Simulation summary

Within LDA, InSeBr (space group P3m1) (remark: doubtful: it includes the strain energy of another functional's geometry) is found to have a relative energy E_rel (reference: P63mc structure) of -0.81 meV/atom. ScAgNiGa (space group P-6m2, hexagonal) was studied in LDA (remark: doubtful: it includes the strain energy of another functional's geometry), where its relative energy E_rel (reference: P63mc structure) equals 5.95 meV/atom. Within TM, 2H-zinc(II) sulfide (starting from the wurtzite structure) is found to have a relative energy E_rel (reference: P63mc structure) of 0.59 meV/atom. WN (tungsten mononitride) (space group P6_3mc, hexagonal) (starting from the wurtzite structure) was studied in LAK (remark: doubtful: it includes the strain energy of another functional's geometry), where its relative energy E_rel (reference: P63mc structure) equals 87.53 meV/atom.